According to transition-state theory on optB88-vdW//r2SCAN+rVV10, the reaction [C6H5N]H* + Ru(EtCp)2 → [C6H5N]Ru(EtCp)* + EtCpH (Ru(EtCp)2 = bis(ethylcyclopentadienyl)ruthenium) at a full inhibitor layer of aniline (bound by aniline → C6H6N* + H*; 1.7 per nm²) on clean a-HfO2 surface (lateral cell area 1.19 nm², under 10 Pa of gas) (remark: not checked against measurements; one patch of a glass that a learned potential made; with estimated vibrations) has a common logarithm of the rate coefficient for the reverse process (per second) at 250 °C of 4.5, an E_A (Arrhenius) for volatile product desorption at 250 °C of 0.68 eV, a log10(k_des/s⁻¹) of the gaseous product at 250 °C of 11.1 and a log10 of the reactive sticking probability at 250 °C of -24.0.